First-principles data

When gaseous SiMe2(NiPr2)⁺ (singlet, cation of: (diisopropylamido)dimethylsilicon) is calculated with ωB97X-D3(BJ), the zero-point energy is 7.425 eV.
We ran ωB97X-D3(BJ) on gaseous AsH2(OSiMe3)⁻ (doublet, anion of: (trimethylsiloxy)arsine) and found that its zero-point energy is 3.483 eV.
We ran ωB97X-D3(BJ) on gaseous AlFCl2⁺ (doublet, cation of: dichlorofluoroaluminium) and found that its zero-point energy is 0.149 eV.
We ran ωB97X-D3(BJ) on gaseous TeO2F2⁺ (doublet, cation of: difluorodioxotellurium) and found that its zero-point energy is 0.259 eV, its lowest harmonic wavenumber is 151 cm-1 and its highest harmonic wavenumber is 948 cm-1.
We ran ωB97X-D3(BJ) on gaseous Si(allyl)Me3⁺ (doublet, cation of: (allyl)trimethylsilane) and found that its zero-point energy is 4.939 eV.
When gaseous MgCp(NCO)⁻ (doublet, anion of: (cyclopentadienyl)(isocyanato)magnesium) is calculated with ωB97X-D3(BJ), the zero-point energy is 2.610 eV.
We ran ωB97X-D3(BJ) on gaseous AsCl2(SMe) (name: dichloro(methanethiolato)arsine) and found that its zero-point energy is 1.162 eV, its lowest harmonic wavenumber is 71 cm-1 and its highest harmonic wavenumber is 3195 cm-1.
When gaseous SnCl4(OMe2) (name: tetrachloro(dimethyl ether)tin) is calculated with ωB97X-D3(BJ), the zero-point energy is 2.392 eV.